- hexagonal Zr₅In₃Ga (P6₃/mcm): r²SCAN average Bader volume per Zr atom 17.8 Å3, average Bader volume per In atom 28.4 Å3, average Bader volume per Ga atom 21.4 Å3
- Y5Co2Pt (I4/mcm): r²SCAN average Bader volume per Y atom 18.5 Å3, average Bader volume per Co atom 26.0 Å3, average Bader volume per Pt atom 41.4 Å3
- orthorhombic FrCuScF₆ (Imma): r²SCAN average Bader volume per Fr atom 42.5 Å3, average Bader volume per Cu atom 8.7 Å3, average Bader volume per Sc atom 8.1 Å3, average Bader volume per F atom 15.2 Å3
- NaZn2InCl6 (C2/c): r2SCAN+rVV10 average Bader volume per Na atom 9.7 Å3, average Bader volume per Zn atom 12.8 Å3, average Bader volume per In atom 29.8 Å3, average Bader volume per Cl atom 33.7 Å3
- tetragonal La₄PdGe₂ (I4̄2d): r²SCAN average Bader volume per La atom 25.0 Å3, average Bader volume per Pd atom 33.6 Å3, average Bader volume per Ge atom 34.5 Å3
- tetragonal V₂Ni₉Sb (P4/mmm): r²SCAN average Bader volume per V atom 9.2 Å3, average Bader volume per Ni atom 11.5 Å3, average Bader volume per Sb atom 16.4 Å3
- orthorhombic MnCl₂·H₂O (Pnma): r2SCAN+U+rVV10 average Bader volume per Mn atom 11.0 Å3, average Bader volume per O atom 18.6 Å3, average Bader volume per H atom 2.1 Å3, average Bader volume per Cl atom 29.7 Å3
- trigonal ScHf₃C₂Se₂ (P3m1): r²SCAN average Bader volume per Sc atom 10.2 Å3, average Bader volume per Hf atom 12.7 Å3, average Bader volume per C atom 15.7 Å3, average Bader volume per Se atom 24.0 Å3
- tetragonal ordered CaMg₀.₅Zn₀.₅ (P4/mmm): r²SCAN average Bader volume per Ca atom 17.0 Å3, average Bader volume per Mg atom 36.5 Å3, average Bader volume per Zn atom 40.4 Å3
- triclinic C₃H₁₀N₁₀O (P1̄): r2SCAN+rVV10 average Bader volume per C atom 6.2 Å3, average Bader volume per H atom 3.7 Å3, average Bader volume per O atom 14.3 Å3, average Bader volume per N atom 13.3 Å3
- monoclinic La₃NiSn₃ (C2/m): r²SCAN average Bader volume per La atom 25.7 Å3, average Bader volume per Ni atom 19.8 Å3, average Bader volume per Sn atom 33.6 Å3
- hexagonal Ba₅P₃ (P6₃/mcm): r2SCAN+rVV10 average Bader volume per Ba atom 30.5 Å3, average Bader volume per P atom 39.9 Å3
- Zr2Se (P4/nmm): r²SCAN average Bader volume per Zr atom 19.8 Å3, average Bader volume per Se atom 25.3 Å3
- triclinic C₁₀H₁₁N₃O₅ (P1̄): r2SCAN+rVV10 average Bader volume per C atom 8.5 Å3, average Bader volume per H atom 4.5 Å3, average Bader volume per O atom 17.3 Å3, average Bader volume per N atom 11.5 Å3
- C7H9N (C2/c): r2SCAN+rVV10 average Bader volume per C atom 9.9 Å3, average Bader volume per H atom 6.4 Å3, average Bader volume per N atom 16.4 Å3
- monoclinic TmScO₂Se (P2₁/m): r²SCAN average Bader volume per Tm atom 13.2 Å3, average Bader volume per Sc atom 9.7 Å3, average Bader volume per O atom 12.8 Å3, average Bader volume per Se atom 34.5 Å3